Simulation summary

According to B3LYP-D4/C-PCM with 12 explicit outer waters, the [Ba(C2H3O2)(H2O)8]⁺ cation in water (tricapped trigonal prismatic, singlet, ligand bound by 1 carboxyl O; ligand, in any protonation state: acetate) has a mean length of the Ba–O bonds to the ligand's carboxyl donors of 2.796 Å, an average Ba–O distance to the coordinated water molecules of 2.912 Å, a total number of HBs donated to the outer solvating waters of 14 and a number of hydrogen bonds accepted from outer-sphere water molecules of 8.